Calculated properties

| crystal | symmetry | functional | N(E) within ~0.2 eV of EF [states/eV per atom] |
|---|---|---|---|
| ordered SnS1.5Te0.5 | Pm | r2SCAN+D3(BJ) | 0.113 |